Computed values

PdAu4Al in Amm2, orthorhombic by r²SCAN => electronic density of states near the Fermi level (within about 0.2 eV) 0.328 states/eV per atom
Hf2Ta4C5 in C2/m, monoclinic, B substituting for C (B_C) (next to 6 Hf), 1 of 15 replaced by BEEF-vdW (remark: doubtful: it includes the strain energy of another functional's geometry) => substitutional energy 0.7 eV
(11-20) V2CSn MAX phase surface, 7.7 Å thick layer by r²SCAN => electronic density of states near the Fermi level (within about 0.2 eV) 0.771 states/eV per atom
Cu2HgSiS4 in Pmn2_1, orthorhombic, Nb substituting for Si (Nb_Si), 1 of 4 replaced by LDA => net spin magnetization integrated over the cell 0.926 μB, maximum local spin moment 0.511 μB
SrNi6P2 in P4/mmm, tetragonal, neutral Ni interstitial (Ni_i), cell size N_atoms = 36 by r2SCAN+rVV10 (remark: doubtful) => net spin magnetization integrated over the cell 6.663 μB
(010) Mg2ZrIr3 surface in Cmmm, orthorhombic, 6.7 Å thick layer by r²SCAN => E_surf 2.3 J/m2
β-LaS2 by r²SCAN => calculated smallest direct gap 1.468 eV
SrNi2Al9 in P6/mmm, hexagonal, Cu substituting for Ni (Cu_Ni), 1 of 12 replaced by r2SCAN+rVV10 => electronic density of states near the Fermi level (within about 0.4 eV) 0.333 states/eV per atom
(100) ordered Rb0.5Li0.5Br surface in Immm, orthorhombic, 6.4 Å thick layer by HSE => CBM depth below vacuum 1.8 eV
IrGe4 in Ccce, (001) surface, 11.4 Å film by r2SCAN+SOC (remark: doubtful: it includes the strain energy of another functional's geometry) => E_surf 1.1 J/m2
Sc2TaNbO8 in C2, monoclinic, N substituting for O (N_O) (site 4 of 4), 1 of 32 replaced by r2SCAN+D3(BJ)-ATM => net spin magnetization integrated over the cell 1 μB, maximum local spin moment 0.642 μB
HfTiNb6 in Cmmm, W substituting for Nb (next to 2 Hf, 10 Nb and 2 Ti), 1 in 24 by r2SCAN+SOC (remark: doubtful: it includes the strain energy of another functional's geometry) => substitutional energy 0.1 eV
Ga2AlAs3 in P31m, (10-10) surface, 12.0 Å film by HSE => ionization potential (IP) 5.6 eV
ZrPd2Ag in P4/mmm, tetragonal by r²SCAN => mean atomic volume 17 Å^3/atom
(110) NaFeGe2O6 surface in C2/c, monoclinic, 13.1 Å thick layer by HISS (remark: not the ground state; doubtful: it includes the strain energy of another functional's geometry) => E_surf 0.7 J/m2
In2BAs3 in P3m1, trigonal, Fe substituting for In (Fe_In) (site 4 of 4), 1 of 16 replaced by PET-OMat-S (machine-learned potential) => substitutional energy 0.8 eV
SnSi4C in Cm, neutral Sn vacancy (next to 4 Si), 36-atom cell by TM => electronic density of states near the Fermi level (within about 0.4 eV) 0.222 states/eV per atom
Co4NiCu in P3m1, trigonal by EAM (force field) => Voigt–Reuss–Hill shear modulus 66.35 GPa, polycrystalline Young's modulus (Hill) 175.8 GPa, elastic stiffness constant C11 263.6 GPa, elastic stiffness constant C12 143.1 GPa, elastic stiffness constant C13 97.31 GPa, elastic stiffness constant C33 306.3 GPa
(010) MnP-type WP surface, 6.5 Å thick layer by GGA-PBEsol => E_surf 2.3 J/m2
InAl5P4Sb2 in P1, triclinic, Si substituting for P (Si_P) (site 2 of 4), 1 of 12 replaced by PET-MAD-S 1.6 (machine-learned potential) => substitutional energy 1.7 eV
WHfTeS3 in Cm, monoclinic by r2SCAN+rVV10 => heat of formation -1.0 eV/atom
Pd20Te7 in R-3, Co substituting for Pd (site 1 of 4), 1 in 20 by LDA => electronic density of states near the Fermi level (within about 0.4 eV) 0.559 states/eV per atom, spin polarization near E_F -19.21 %, net spin magnetization integrated over the cell 1.611 μB, maximum local spin moment 1.471 μB
(110) ordered Ta1.5Nb0.5Mo surface in P4/mmm, tetragonal, 9.1 Å thick layer by GGA-PBEsol => E_surf 2.8 J/m2
(10-10) Ga3Al2SbN3As3 surface in P31m, trigonal, 15.4 Å thick layer by HSEsol (remark: doubtful: the cells may differ in a second way, such as a distortion that only some of them made, so their differences needn't come from the stated change) => calculated band-gap energy 0.6 eV
YAg2Al2 in P4/nmm, tetragonal by HSE => electronic density of states near the Fermi level (within about 0.2 eV) 0.362 states/eV per atom
Y4SiGeS2 in I-4m2, tetragonal by MACE-MPA-0 (machine-learned potential) => mean atomic volume 23 Å^3/atom
K2BaTa3O9 in P-3m1, trigonal, neutral Ba interstitial (Ba_i), cell size N_atoms = 30 by r²SCAN => maximum atomic displacement in the host lattice 2.750 Å
Sc2Fe3Ir in R-3m, rhombohedral, neutral Sc-on-Ir antisite defect (Sc_Ir), cell size N_atoms = 24 by HSE => electronic density of states near the Fermi level (within about 0.4 eV) 0.389 states/eV per atom, spin polarization near E_F -24.31 %, net spin magnetization integrated over the cell 23.1 μB, maximum local spin moment 3.018 μB
BaAu2GaAl in Cmme, orthorhombic, Ni substituting for Au (Ni_Au) (4-fold site), 1 of 12 replaced by r²SCAN => substitutional energy 1.0 eV
CrGe2F6 in P-1, triclinic, isolated sheet, 2-layer stack by BEEF-vdW => CBM depth below vacuum 3.2 eV
Na3Ca2TaO6 in Fddd, orthorhombic, N substituting for O (N_O) (site 1 of 2), 1 of 12 replaced by HSE => substitutional energy 5.6 eV
AgAlS2 in P3m1, trigonal, Sn substituting for S (Sn_S) (4-fold site), 1 of 18 replaced by SevenNet-l3i5 (machine-learned potential) => substitutional energy 2.7 eV